Simulation summary

compound & space group & case & functional & remark & result \\
\hline
clean (-111) surface of monoclinic ZrO2 & - & ordered monolayer of the carboxylic acid C11H5F17O2 (R-COOH → RCOO* + H*, R = 1H,1H,2H,2H-perfluorodecyl, H* on a surface anion), molecular coverage 2.25 nm⁻², 1 per periodic cell & BEEF-vdW on rev-vdW-DF2 geometries & this kind of calculation missed its lab check; such changes were mostly too negative & ΔΦ (vacuum level shift, no band bending) 0.20 eV \\
hydroxylated alpha-Al2O3 (0001) carrying 15.3 × 10¹⁴ bridging OH/cm² & - & band of the C-C stretch of CH bonded to two C and Hf (mixed with the bend of CH bonded to two C and Hf; the 4th highest in wavenumber of 4 such; one mode per cell) at the reacting site after the step O-H* + Hf(MeCp)2Me(OMe) → O-Hf(MeCp)2(OMe)* + CH4, 1.4 nm² surface cell & DFT (PBEsol) & the product may have lower forms & bond length averaged over the stretching bonds 1.416 Å \\
a shorted capacitor of wurtzite Al0.67Sc0.33N (0001) between C-ended TiC(111) electrodes & - & 8 cation planes thick, ordered alloy with zigzag chains of the rarer cation, rock-salt TiC strained to fit the film, single domain, at the interface that the polarization points away from & r2SCAN+rVV10 & not checked against measurements; the electrode is strained by up to 7.1%; an electrode reconstructed; an interface reacted & areal density of N(film)–C(electrode) contacts 3.6 per nm²; shortest contact distance between film N and electrode C atoms 1.41 Å; average N(film)–C(electrode) contact distance 1.41 Å; areal density of N(film)–Ti(electrode) contacts 10.9 per nm²; shortest contact distance between film N and electrode Ti atoms 1.99 Å; average N(film)–Ti(electrode) contact distance 2.01 Å \\
the aqueous cleavage of the Si-Cl bond of Si(OSiH3)2(OH)-Cl (a cluster model of SiO2 with leftover Cl) by HF2⁻ & - & 3 further explicit waters, etchant at 1 mol/L, direct path with no adduct & PBE0-D3(BJ)/SMD//B3LYP-D4 & this method missed its lab check & Gibbs energy of activation at 25 °C taken as the largest increase from the reactants or any preceding minimum 45.6 kJ mol⁻¹; log10(k_Eyring/s⁻¹) per bond at 25 °C with 1 mol/L etchant 4.8 \\
gas-phase reaction RhF6 → RhF5 + F & - & - & optB88-vdW//PBE0-D3(BJ) & not checked against measurements & ΔH_298K of reaction 289.0 kJ mol⁻¹ \\
amorphous In-Ga oxide (In:Ga = 1:2) & - & O atom (bonded to 1 In and 2 Ga; to 2 In and 2 Ga without the defect; 3.11 Å from the defect) at an O vacancy (charge +2; the missing O was bonded to 4 In; nearest metals In at 2.0 Å, In at 2.2 Å, In at 2.5 Å, Ga at 3.2 Å and In at 3.5 Å) & HSE06 on r2SCAN geometries & such values missed their lab check; a learned potential made the glass; includes a lasting rearrangement of the glass & nuclear quadrupole coupling constant C_Q of ¹⁷O 3.84 MHz \\
Ru(0001), with a quarter layer of O in hcp hollows (2×2) & - & surface Ru atom (bonded to O and 9 Ru, and to Cl of the adsorbate; 1.1 Å below the adsorbate-free surface's top heavy atom; one of 4 alike) beside reacted Si2Cl6 (split into Cl4Si2 (on O and Ru) and 2 × Cl (on Ru)), coverage 0.99 per nm² & r2SCAN+rVV10 & other products may be lower & bond length d(Ru-O) 2.00 Å; min. Ru-Ru bond distance 2.57 Å; maximum bond distance r_max(Ru–Ru) 2.86 Å; Ru(surface)-Cl(adsorbate) bond distance 2.48 Å \\
gas-phase dissociation AlH(nPr)⁺ → AlH + nPr⁺ (rearranged) & - & - & ωB97M-V//ωB97X-D3(BJ) & not checked against measurements & dissociation energy D_0 2.63 eV \\
Ir(111) with 3.9 F per nm² on its terrace & - & etch step *IrF + *F → IrF2(g) (the Ir is an adatom, and takes F from the terrace), 1.02 nm² cell & RPBE//r2SCAN+rVV10 & not checked against measurements; a higher saddle may lie on the way; a structure isn't fully relaxed; the product is barely a minimum & reverse activation energy from the adsorbed products -0.02 eV \\
gadolinium-doped Al0.83Sc0.17N, hexagonal BN-like polymorph with planarity enforced, 4.17% cation-site doping & - & σ = 0, single SQS configuration, Al38Sc8Gd2N48 & DFT (PBEsol) & not checked against measurements & cell length a 3.396 Å; c-axis lattice parameter 4.280 Å \\
MgO & #225 & 1/2[1-10](111) slip & PBEsol on r2SCAN geometries & not checked against measurements & unstable stacking energy, atoms relaxed only perpendicular to the fault plane 2326 mJ/m² \\
BC adsorbate on IrSi(011) with Si termination, indexed with axes b < a < c & - & - & RPBE//rev-vdW-DF2 & the same calculation in rev-vdW-DF2 missed its lab check; the surface itself rearranges & formation energy referenced to gas-phase BH3, CH4 and H2 2.34 eV \\
Ge + I system (two neutral atoms in free space) & - & spin treatment: unrestricted, state: lowest found & scalar-relativistic r2SCAN & - & N↑ − N↓ at 2.2 Å separation 1 \\
3C-SiC & - & interstitial nitrogen atom, 3C polytype, charge 0, spin 1/2, about C2v symmetry, nucleus: Si with 4 C at 1.85 to 1.89 Å, 4.41 Å from the atom with the most spin, mean of 4 alike & r2SCAN on HSE06 geometries & - & net spin within the atom's Voronoi cell 0.006 electrons \\
the reaction AlO* → Al* + O* on Mo(110) & - & - & RPBE//rev-vdW-DF2 & this method puts whole depositions too far uphill & reaction energy for separately adsorbed reactants and products -0.35 eV \\
cleavage of the Si-N bond in Si(NHSiH3)3-NH2 (a Si3N4 model cluster) by aqueous F⁻ & - & 3 extra explicit H2O, [etchant] = 1 M, associative pathway & ωB97M-V/SMD//B3LYP-D4 & this method missed its lab check & G(reactant complex) − G(separated reactants) at 25 °C 27.8 kJ mol⁻¹; free energy of the Si–F bond-forming transition state TS1 relative to the isolated reactants at 25 °C 51.8 kJ mol⁻¹; Gibbs free energy of the first intermediate (adduct) relative to the separated reactants at 25 °C 41.5 kJ mol⁻¹; relative Gibbs energy of the adduct INT2 (25 °C, separated reactants as zero) 34.4 kJ mol⁻¹; G(TS3, Si-N breaking) − ΣG(isolated reactants) at 25 °C 59.9 kJ mol⁻¹; free energy of the product complex with respect to the isolated reactants at 25 °C -17.6 kJ mol⁻¹ \\